Simulation summary

| Crystal | Symmetry | Method | Color coordinate L* | CIE a* | b* (CIELAB color) | Metric chroma C*ab |
|---|---|---|---|---|---|---|
| HfMoCo₄ | F-43m | r2SCAN | 81 | 3 | 0.00 | 3 |
| Sr₂Pd₅In₄ | Fmmm | r2SCAN | 81 | 0.00 | 9 | 9 |
| MgIr₂Si₂ | I4/mmm | r2SCAN | 75 | -2 | 2 | 3 |
| SrPt₂Al₃ | C2/m | r2SCAN | 85 | -3 | 19 | 19 |
| Sc3P2Se | I4/mmm | r2SCAN | 65 | -1 | -2 | 2 |
| La₂Pd₄InSi₃ | P-4m2 | r2SCAN | 77 | -3 | 9 | 10 |
| ScZr3Zn4 | P4/mmm | r2SCAN | 79 | -3 | 4 | 5 |
| Mg₄NiPd₃ | R-3m | r2SCAN | 85 | -1 | 12 | 12 |